Computed values

Task: estimate the MACE-MPA-0 (machine-learned potential) result for ZnH12TeO9 (space group R3, #146).
Answer: shear modulus (Hill average) 15.12 GPa, Young's modulus (Hill average) 38.82 GPa, elastic constant C11 73.06 GPa, elastic constant C12 34.94 GPa, elastic constant C13 8.81 GPa and elastic constant C33 40.65 GPa

Task: estimate the EAM (force field) result for Ni2Co9Fe (space group P3m1, #156).
Answer: shear modulus (Hill average) 63.75 GPa, Young's modulus (Hill average) 170.7 GPa, elastic constant C11 261.2 GPa, elastic constant C12 155.5 GPa, elastic constant C13 107.2 GPa and elastic constant C33 328.6 GPa

Task: estimate the Stillinger-Weber (force field) result for ZnHg5S2Te4 (space group P3m1, #156).
Answer: shear modulus (Hill average) 16.81 GPa, Young's modulus (Hill average) 45.35 GPa, elastic constant C11 72.05 GPa, elastic constant C12 38.37 GPa, elastic constant C13 37.19 GPa and elastic constant C33 81.31 GPa

Task: estimate the MACE-MPA-0 (machine-learned potential) result for Pt2NiFe9Mn3 (space group Cm, #8).
Answer: shear modulus (Hill average) 34.11 GPa, Young's modulus (Hill average) 93.18 GPa, Poisson's ratio (Hill average) 0.366, longitudinal speed of sound in a polycrystal 4.003 km/s, transverse speed of sound in a polycrystal 1.842 km/s and elastic Debye temperature 267.7 K

Q: What does MACE-MPA-0 (machine-learned potential) give for Ga4STe5 (space group C2/m)?
A: The shear modulus (Hill average) is 8.08 GPa, the Young's modulus (Hill average) is 22.04 GPa, the Poisson's ratio (Hill average) is 0.363, the longitudinal speed of sound in a polycrystal is 2.507 km/s, the transverse speed of sound in a polycrystal is 1.162 km/s and the elastic Debye temperature is 131.0 K.

Task: estimate the MACE-MPA-0 (machine-learned potential) result for Pb2NiCoZr2 (space group P-4m2, #115).
Answer: shear modulus (Hill average) 52.69 GPa, Young's modulus (Hill average) 138.3 GPa, elastic constant C11 195.5 GPa, elastic constant C12 91.84 GPa, elastic constant C13 85.59 GPa and elastic constant C33 190.7 GPa

Task: estimate the SevenNet-l3i5 (machine-learned potential) result for AgCo4Ti5 (space group P4/mmm, #123).
Answer: shear modulus (Hill average) 33.80 GPa, Young's modulus (Hill average) 93.89 GPa, elastic constant C11 183.5 GPa, elastic constant C12 128.2 GPa, elastic constant C13 123.7 GPa and elastic constant C33 157.7 GPa

Q: What does PET-MAD-S 1.6 (machine-learned potential) give for BeCu2PbTe4 (space group I-4)?
A: The shear modulus (Hill average) is 17.56 GPa, the Young's modulus (Hill average) is 46.77 GPa, the elastic constant C11 is 60.94 GPa, the elastic constant C12 is 39.35 GPa, the elastic constant C13 is 38.88 GPa and the elastic constant C33 is 61.14 GPa.

Q: What does PET-OMat-S (machine-learned potential) give for Cd2ZnS3 (space group Cc)?
A: The shear modulus (Hill average) is 22.09 GPa, the Young's modulus (Hill average) is 58.75 GPa, the Poisson's ratio (Hill average) is 0.330, the longitudinal speed of sound in a polycrystal is 4.417 km/s, the transverse speed of sound in a polycrystal is 2.226 km/s and the elastic Debye temperature is 257.7 K.

Task: estimate the PET-MAD-S 1.6 (machine-learned potential) result for AlInAsSb (space group P4/mmm, #123) (using the InGaAsSb cell parameters).
Answer: shear modulus (Hill average) 27.66 GPa, Young's modulus (Hill average) 72.00 GPa, elastic constant C11 101.2 GPa, elastic constant C12 61.28 GPa, elastic constant C13 24.39 GPa and elastic constant C33 122.2 GPa

Q: What does PBEsol+D3 give for Ca4N2HBr (space group R-3m, #166)?
A: The shear modulus (Hill average) is 43.33 GPa, the Young's modulus (Hill average) is 105.2 GPa, the elastic constant C11 is 143.2 GPa, the elastic constant C12 is 39.09 GPa and the elastic constant C13 is 27.77 GPa.

Q: What does PET-OMat-S (machine-learned potential) give for AlMo5W3 (space group Imm2)?
A: The shear modulus (Hill average) is 103.3 GPa, the Young's modulus (Hill average) is 271.2 GPa, the Poisson's ratio (Hill average) is 0.313, the longitudinal speed of sound in a polycrystal is 5.541 km/s, the transverse speed of sound in a polycrystal is 2.890 km/s and the elastic Debye temperature is 383.7 K.

Task: estimate the PET-OMat-S (machine-learned potential) result for RbTlZn2P2 (space group P-3m1).
Answer: shear modulus (Hill average) 20.59 GPa, Young's modulus (Hill average) 51.95 GPa, elastic constant C11 94.61 GPa, elastic constant C12 31.41 GPa, elastic constant C13 16.33 GPa and elastic constant C33 41.56 GPa

Task: estimate the PET-OMAD-S (machine-learned potential) result for Nb2V9 (space group C2/m, #12).
Answer: shear modulus (Hill average) 16.83 GPa, Young's modulus (Hill average) 48.76 GPa, Poisson's ratio (Hill average) 0.449, longitudinal speed of sound in a polycrystal 5.077 km/s, transverse speed of sound in a polycrystal 1.544 km/s and elastic Debye temperature 218.5 K

Q: What does MACE-MPA-0 (machine-learned potential) give for GaNiMn2N (space group P4/mmm, #123)?
A: The shear modulus (Hill average) is 70.31 GPa, the Young's modulus (Hill average) is 180.7 GPa, the elastic constant C11 is 233.7 GPa, the elastic constant C12 is 55.83 GPa, the elastic constant C13 is 101.1 GPa and the elastic constant C33 is 302.8 GPa.

Q: What does PET-OMAD-S (machine-learned potential) give for HgLi2GeS3Se (space group Cm, #8)?
A: The shear modulus (Hill average) is 16.16 GPa, the Young's modulus (Hill average) is 42.72 GPa, the Poisson's ratio (Hill average) is 0.322, the longitudinal speed of sound in a polycrystal is 3.721 km/s, the transverse speed of sound in a polycrystal is 1.907 km/s and the elastic Debye temperature is 228.4 K.

Q: What does MACE-MPA-0 (machine-learned potential) give for CsBe4P3 (space group P4/mmm)?
A: The shear modulus (Hill average) is 37.90 GPa, the Young's modulus (Hill average) is 93.58 GPa, the elastic constant C11 is 147.6 GPa, the elastic constant C12 is 16.51 GPa, the elastic constant C13 is 34.86 GPa and the elastic constant C33 is 76.95 GPa.

Task: estimate the MACE-MPA-0 (machine-learned potential) result for AlAuLa (space group C2/m, #12).
Answer: shear modulus (Hill average) 16.32 GPa, Young's modulus (Hill average) 43.40 GPa, Poisson's ratio (Hill average) 0.330, longitudinal speed of sound in a polycrystal 2.841 km/s, transverse speed of sound in a polycrystal 1.431 km/s and elastic Debye temperature 162.9 K

Task: estimate the PET-MAD-S 1.6 (machine-learned potential) result for Bi3Ba2Na8Sb (space group Pm, #6).
Answer: shear modulus (Hill average) 14.02 GPa, Young's modulus (Hill average) 34.19 GPa, Poisson's ratio (Hill average) 0.220, longitudinal speed of sound in a polycrystal 2.974 km/s, transverse speed of sound in a polycrystal 1.783 km/s and elastic Debye temperature 184.1 K

Task: estimate the DFT (r2SCAN) result for zinc polonide (space group F-43m, #216).
Answer: shear modulus (Hill average) 19.76 GPa, Young's modulus (Hill average) 51.29 GPa, elastic constant C11 59.22 GPa, elastic constant C12 33.75 GPa, elastic constant C44 26.53 GPa and Poisson's ratio (Hill average) 0.298

Q: What does DFT (PBEsol) give for potassium hydrogen difluoride (space group C2/m, #12) (using the TlHF2 cell parameters)?
A: The shear modulus (Hill average) is 6.92 GPa, the Young's modulus (Hill average) is 17.19 GPa, the Poisson's ratio (Hill average) is 0.243, the longitudinal speed of sound in a polycrystal is 3.468 km/s and the transverse speed of sound in a polycrystal is 2.022 km/s.

Q: What does PET-MAD-S 1.6 (machine-learned potential) give for Zn3BeMgSe5 (space group Imm2, #44)?
A: The shear modulus (Hill average) is 30.04 GPa, the Young's modulus (Hill average) is 77.26 GPa, the Poisson's ratio (Hill average) is 0.286, the longitudinal speed of sound in a polycrystal is 4.634 km/s, the transverse speed of sound in a polycrystal is 2.537 km/s and the elastic Debye temperature is 299.6 K.

Task: estimate the DFT (r2SCAN) result for BiAgCa2S4 (space group P2/m, #10) (using the Ca2AgBiSe4 cell parameters).
Answer: shear modulus (Hill average) 16.57 GPa, Young's modulus (Hill average) 43.14 GPa, Poisson's ratio (Hill average) 0.301, longitudinal speed of sound in a polycrystal 3.720 km/s and transverse speed of sound in a polycrystal 1.983 km/s

Q: What does PET-OMAD-S (machine-learned potential) give for MoHf5C6 (space group C2/m, #12)?
A: The shear modulus (Hill average) is 162.1 GPa, the Young's modulus (Hill average) is 398.8 GPa, the Poisson's ratio (Hill average) is 0.230, the longitudinal speed of sound in a polycrystal is 6.098 km/s, the transverse speed of sound in a polycrystal is 3.612 km/s and the elastic Debye temperature is 523.0 K.